DFT results

Within GW (G₀W₀@PBE), InAu2AsS4 (space group P1) is found to have a calculated minimum direct band gap of 2.020 eV.